Calculated properties

Calculations on Ir(CH2CHCH2)(CO)(ads) → Ir(CH2CHCH2)(ads) + CO(ads) on Ir(111) with RPBE//rev-vdW-DF2 (remark: this method puts whole depositions too far uphill) yield a reaction energy (each species adsorbed separately) of -0.32 eV.
With transition-state theory with Eckart tunneling on ωB97M-V//ωB97X-D3(BJ), we obtain for the gas-phase reaction MoOCl4 + cyclo[OSiH2OSiH2] → MoO(OSiH2OSiH2Cl)Cl3 (second reactant: a molecular model of a siloxane ring of two Si; surface modeled: silica) (remark: not checked against measurements; overstated, as the saddle lies below the reactants) a log10 of the reaction probability per collision (100 °C, high-pressure limit) of -1.6, a log10 of the reaction probability per collision (200 °C, high-pressure limit) of -2.3, a log10 of the reaction probability per collision (300 °C, high-pressure limit) of -2.8 and a log10 of the reaction probability per collision (400 °C, high-pressure limit) of -3.1.